aqueous cleavage of the Sn-O bond of Sn(CH3)(OH)2-OSn(OH)2CH3 (a cluster model of a tin-oxo resist) by water (helped by NH3), 3 further explicit waters, etchant at 1 mol/L, hydrolysis | r²SCAN-D4/SMD//B3LYP-D4 (remark: this method missed its lab check; rough, as its top isn't a saddle; the metal has fewer neighbors than in many solids, so may react far more easily than its film; the metal may hold too few waters; ωB97M-V's barriers on metals are below measured ones; forms with a further bridge, which can be much lower, were left out) | Δ‡G at 25 °C (greatest increase from the reactants or any preceding local minimum): 26.0 kJ/mol | log10 of the per-bond transition state theory rate in s⁻¹ at 25 °C in 1 M etchant: 8.2
Ge-H scission by OH⁻ (aq., Ge(SiH₃)₂(OH)-H cluster for SiGe), 3 further explicit waters, etchant at 1 mol/L, a second alternative to the lowest path found, direct path with no adduct | ωB97M-V/SMD//B3LYP-D4 (remark: this method missed its lab check; ωB97M-V's barriers for Ge and SiGe are far above those from measured etch rates) | Δ‡G at 25 °C (greatest increase from the reactants or any preceding local minimum): 107.5 kJ/mol
Si–C bond cleavage by aqueous F⁻ in the low-k organosilicate cluster model Si(OH)₂F-CH₃, 3 further explicit waters, etchant at 1 mol/L, associative path | PBE0-D3(BJ)/SMD//B3LYP-D4 (remark: this method missed its lab check) | Δ‡G at 25 °C (greatest increase from the reactants or any preceding local minimum): 169.2 kJ/mol | log10 of the per-bond transition state theory rate in s⁻¹ at 25 °C in 1 M etchant: -16.8
the aqueous cleavage of the Y-O bond of Y(OH)F(H2O)-OY(OH)2(H2O) (a cluster model of Y2O3) by HF2⁻, 3 further explicit waters, etchant at 1 mol/L, an alternative to the lowest path found, a path on which the metal first binds the new group | ωB97M-V/C-PCM//B3LYP-D4 (remark: this method missed its lab check; the metal has fewer neighbors than in many solids, so may react far more easily than its film; the metal may hold too few waters; ωB97M-V's barriers on metals are below measured ones; forms with a further bridge, which can be much lower, were left out) | Δ‡G at 25 °C (greatest increase from the reactants or any preceding local minimum): 70.0 kJ/mol
aqueous cleavage of the Ge-Ge bond of GeH2(GeH3)-GeH3 (a cluster model of germanium) by water (helped by F⁻), 3 further explicit waters, etchant at 1 mol/L, direct path with no adduct | ωB97M-V/SMD//B3LYP-D4 (remark: this method missed its lab check; ωB97M-V's barriers for Ge and SiGe are far above those from measured etch rates) | Δ‡G at 25 °C (greatest increase from the reactants or any preceding local minimum): 150.9 kJ/mol | log10 of the per-bond transition state theory rate in s⁻¹ at 25 °C in 1 M etchant: -13.6 | log10 k_Eyring (second order, per bond, k in L mol⁻¹ s⁻¹, dilute limit, 25 °C): -13.6
Si–Si scission of SiH(SiH₃)₂-SiH₃ (a cluster representing silicon) by HF in combination with HCl in aqueous medium, 3 further explicit waters, etchant at 1 mol/L, its parts already together, direct path with no adduct | LC-ωPBE-D3(BJ)/SMD//B3LYP-D4 (remark: this method missed its lab check) | Δ‡G at 25 °C (greatest increase from the reactants or any preceding local minimum): 142.0 kJ/mol | lg(k/s⁻¹) per bond from Eyring theory at 25 °C and c(preassociated etchant) = 1 mol/L: -12.1
aqueous reaction Si(NH₂)₃-OSiH₃ + H₃O⁺ (acid hydrolysis of the Si-O bond, silicon oxynitride cluster model), 3 further explicit waters, etchant at 1 mol/L, associative path | PBE0-D3(BJ)/SMD//B3LYP-D4 (remark: this method missed its lab check; probably overstates the barrier, as another protonated group would leave first) | Δ‡G at 25 °C (greatest increase from the reactants or any preceding local minimum): 102.3 kJ/mol | log10 of the per-bond transition state theory rate in s⁻¹ at 25 °C in 1 M etchant: -5.1
wet-etch reaction in which aqueous OH⁻ breaks the Ge-Ge bond of germanium modeled as a GeH(GeH₃)F-GeH₃ cluster, 3 further explicit waters, etchant at 1 mol/L, associative path | PBE0-D3(BJ)/SMD//B3LYP-D4 (remark: this method missed its lab check; ωB97M-V's barriers for Ge and SiGe are far above those from measured etch rates) | Δ‡G at 25 °C (greatest increase from the reactants or any preceding local minimum): 80.6 kJ/mol | log10 of the per-bond transition state theory rate in s⁻¹ at 25 °C in 1 M etchant: -1.3